Computed values

rSCAN run on C15 ZrMn2 (space group Fd-3m) (remark: doubtful) finished: atomic volume = 14.7 A^3/atom